DFT results

Formula & Space group & Case & Method & Remark & Result \\
\hline
Ca₂CuAgTe₂F₂ & #115 & - & SOGGA & doubtful: it includes the strain energy of another functional's geometry & enthalpy of mixing ΔH_mix from the P4/nmm end members CaCuTeF and CaAgTeF 21.11 meV per atom \\
MgIrSn & P4/nmm & - & r2SCAN meta-GGA & - & single-crystal elastic constant C33 169.1 GPa; single-crystal elastic constant C44 17.43 GPa; isotropic Poisson ratio (VRH) 0.320 \\
Rb4BeP2 & - & (11-20) film, about 9 Å thick (on the ordered crystal's own axes), with Cd for the outermost Be & HSEsol & - & theoretical minimum direct band gap 0.866 eV \\
SnGe₆Se₃Te₄ & #8 & - & OFR2 & - & theoretical largest gap near EF 0.472 eV; theoretical highest occupied to lowest unoccupied eigenvalue gap 0.472 eV \\